Simulation summary

WTa6 [R-3] by r2SCAN → plasma frequency ωp 6.71 eV, root-mean-square Fermi velocity 5.46 ×10⁵ m/s, product of resistivity and mean free path 6.47 ×10⁻¹⁶ Ω m², lowest Drude plasma frequency 6.52 eV, maximum Drude plasma frequency 6.81 eV, resistivity × MFP along the best axis 6.42 ×10⁻¹⁶ Ω m²
Bi2IrBa5 [Pnma] by r2SCAN+rVV10 → density of states at the Fermi level with spin-orbit coupling 0.20 per eV per atom
VNi2Al5 [I4/mmm] by r2SCAN → ε2^inter(3 eV) 15, ε2^inter(5 eV) 13
Li2TeI6 [R-3] by r2SCAN+rVV10 → electron DOS mass mde 8.7 m0, effective density of states for electrons at T = 300 K 6.5e+20 per cm³, energy separation between the two lowest conduction bands 0.00 eV, effective mass of holes 1.8 m0, valence band DOS mass 6.0 m0, valence-band effective DOS at 300 K 3.7e+20 per cm³
GaCr3Ta2 [R-3m] by r2SCAN → plasma frequency ωp 4.31 eV, root-mean-square Fermi velocity 4.10 ×10⁵ m/s, product of resistivity and mean free path 11.3 ×10⁻¹⁶ Ω m², lowest Drude plasma frequency 4.24 eV, maximum Drude plasma frequency 4.35 eV, resistivity × MFP along the best axis 10.8 ×10⁻¹⁶ Ω m²
Ce4HfO10 [R-3m] by r2SCAN → electron DOS mass mde 19 m0, effective density of states for electrons at T = 300 K 2.1e+21 per cm³, energy separation between the two lowest conduction bands 0.01 eV, effective mass of holes 2.4 m0, valence band DOS mass 4.3 m0, valence-band effective DOS at 300 K 2.3e+20 per cm³
RuY3Br3 [P21/m] by r2SCAN+rVV10 → reflectance dip wavelength 440 nm, dip reflectivity R_dip 26 %
Ca3Ga2N4 [C2/c] by GW (G0W0 from r2SCAN) → calculated energy band gap 3.4 eV
Al12Pt6Sr [R-3m] by r2SCAN → reflectivity at 450 nm 55 %, reflectivity at 550 nm 55 %, reflectivity at 633 nm 54 %, reflectivity at 650 nm 54 %
PrNa3Cl6 [R3] by r2SCAN+rVV10 → hole eff. mass (ab plane) 11 m0, effective mass of holes in the c direction 7.2 m0
InPdGe [F-43m] by r2SCAN → formation enthalpy -0.3 eV per atom
Zn2IrRuCo2Ta2 [P-4m2] by r2SCAN → logarithmic volume derivative of the magnetic moment 2.16, incompressibility K 223 GPa
In2Pt2Sr [C2/m] by r2SCAN → density of states at the Fermi level with spin-orbit coupling 0.39 per eV per atom
Ir5Ru [Cmmm] by r2SCAN → shear modulus 245 GPa, modulus of elasticity 604 GPa, Poisson ratio 0.23, density ρ 20.9 g/cc, incompressibility K 374 GPa, Ranganathan–Ostoja-Starzewski anisotropy index 0.19
Rh5W3 [Cmmm] by r2SCAN → W 5d contribution to N(EF) in states per eV per W atom 0.82, Rh 4d contribution to N(EF) in states per eV per Rh atom 0.68
AuErO3 [P21/m] by r2SCAN → effective hole mass parallel to b 1.1 m0, effective hole mass 3° away from the [101] direction 1.2 m0, hole mass 28° off the a-axis 7.0 m0